{"compound": "NiHf2O6", "space_group": "P321", "method": "r2SCAN+U", "calculated smallest valence-to-conduction band separation at the same k-point [eV]": 1.87}
{"compound": "AlBN2", "space_group": "Pm", "method": "DFT-r2SCAN", "calculated smallest valence-to-conduction band separation at the same k-point [eV]": 2.35}
{"compound": "tetragonal Cr1 S1 Se3 Ti1 Zn1", "space_group": "P4_1, #76", "method": "HSE06+D3", "calculated smallest valence-to-conduction band separation at the same k-point [eV]": 1.34, "calculated density [g/cc]": 5.18}
{"compound": "tetragonal C1 Cs2 I1", "space_group": "I-42d, #122", "method": "DFT-HSE06", "calculated smallest valence-to-conduction band separation at the same k-point [eV]": 3.66}
{"compound": "Al3RhO6", "space_group": "R3", "method": "DFT-HSE06", "calculated smallest valence-to-conduction band separation at the same k-point [eV]": 4.47, "calculated band-gap energy (incl. SOC) [eV]": 4.41}
{"compound": "γ-nickel orthosilicate", "method": "r2SCAN+U", "calculated smallest valence-to-conduction band separation at the same k-point [eV]": 3.71}
{"compound": "titanium dioxide-II", "space_group": "Pbcn, #60", "method": "DFT-HSE06", "calculated smallest valence-to-conduction band separation at the same k-point [eV]": 4.27, "lab value": "TiO2 (anatase, I41/amd): smallest direct gap = 3.5 eV"}
{"compound": "LiB2C5N", "space_group": "Imm2", "method": "DFT-HSE06", "calculated smallest valence-to-conduction band separation at the same k-point [eV]": 1.73}
{"compound": "tetragonal vanadyl arsenate", "space_group": "P4/n, #85", "method": "DFT-HSE06", "calculated smallest valence-to-conduction band separation at the same k-point [eV]": 3.86}
{"compound": "monoclinic Hf1 Mo2 O6", "space_group": "P2_1/c, #14", "method": "DFT-r2SCAN", "calculated smallest valence-to-conduction band separation at the same k-point [eV]": 0.58}
{"compound": "Rh2GeS5", "space_group": "C2/c", "method": "r2SCAN+rVV10", "calculated smallest valence-to-conduction band separation at the same k-point [eV]": 0.31}
{"compound": "monoclinic Hf1 Na2 O5 Si1", "space_group": "P2_1/c, #14", "system": "non-spin-polarized", "method": "DFT-r2SCAN", "calculated smallest valence-to-conduction band separation at the same k-point [eV]": 4.61}
{"compound": "tetragonal Al4 Mn1 N5", "space_group": "I-4, #82", "method": "DFT-r2SCAN", "calculated smallest valence-to-conduction band separation at the same k-point [eV]": 0.24}
{"compound": "A-lanthanum oxide", "method": "DFT-HSE06", "calculated smallest valence-to-conduction band separation at the same k-point [eV]": 5.42, "calculated band-gap energy (incl. SOC) [eV]": 5.27, "lab value": "band gap = 6.0 eV; La2O3 (C-form, Ia-3): optical gap = 5.6 eV (film, onset of strong absorption, UV absorption edge)"}
{"compound": "tetragonal Cu2 O4 Si1", "space_group": "I-42d, #122", "method": "r2SCAN+U", "calculated smallest valence-to-conduction band separation at the same k-point [eV]": 1.69}
{"compound": "monoclinic N4 Sc2 Se1 Si2", "space_group": "P2_1/c, #14", "method": "r2SCAN+rVV10", "calculated smallest valence-to-conduction band separation at the same k-point [eV]": 2.17}